Computed values

Compound; Space group; Case; Theory; Remark; Electron affinity [eV]
ordered InGaS2.5Se0.5; C2; (100) face, 18.6 Å thick; DFT-LDA; doubtful: the cells may differ in a second way, such as a distortion that only some of them made, so their differences needn't come from the stated change; 5.3
NiV2O6; C2/c; (001) face, 10.6 Å thick; r²SCAN+rVV10; -; 6.2
InAlSe3; -; sheet; HSE06 hybrid DFT; doubtful; 5.0
LiGaO2; I-42d; (110) face, 7.9 Å thick; HISS; -; 2.7